Calculated properties

## monoclinic hafnium dioxide (P21/c), C in an interstitial position (C_i)
DD-RSH-CAM results
nearest-neighbour C–O distance, charge state -2: 1.39 angstrom

## cubic scandium(III) oxide, C in an interstitial position (C_i)
DD-RSH-CAM results
remark: this charge state isn't settled
nearest-neighbour C–O distance, charge state -1: 1.33 angstrom
nearest-neighbour C–O distance, charge state -2: 1.41 angstrom